{"compound": "dehydrated amorphous SiO2 with strained, exposed Si sites and 1.4 free OH/nm²", "system": "O atom (bonded to C and Si, and to Si of the surface) of intact adsorbed SiMe3(OMe), coverage 0.69 per nm²", "method": "r²SCAN+rVV10", "remark": "one small patch, and a learned potential made the glass; the surface is metastable, as it has a lower form", "bond distance R(O–C) [Å]": 1.47, "bond distance R(O–Si) [Å]": 1.75, "distance from adsorbate O to the bonded surface Si atom [Å]": 1.81, "height above the topmost non-hydrogen atom of the adsorbate-free surface [Å]": 0.1}
{"compound": "Si(100)(2×1) with 0.5 ML NH2 and 0.5 ML H paired on each dimer, with NH2 confined to one side of the row", "system": "O atom (in C5H8O2; bonded to C, and to Si of the surface; accepting an H bond from O) of reacted acetylacetone (enol) (inserted into a surface Si-Si bond), coverage 0.85 per nm²", "method": "r²SCAN+rVV10", "remark": "other products may be lower", "bond distance R(O–C) [Å]": 1.44, "distance from adsorbate O to the bonded surface Si atom [Å]": 1.67, "H-bond distance as acceptor, measured to the H on the donor O [Å]": 1.78, "height above the topmost non-hydrogen atom of the adsorbate-free surface [Å]": -0.3}